Q: What does HSE06 give for selenium incorporated on the nitrogen sublattice (Se_N) in β-trisilicon tetranitride (2c (on the threefold axis) N site, charge -1) (remark: its small supercell probably lowers the symmetry)?
A: The on-site IFC of Se (softest axis) is 9.1 eV/Å², the Se self-force constant in the principal direction of intermediate stiffness is 23.2 eV/Å² and the on-site force constant of Se along the stiffest direction is 26.9 eV/Å².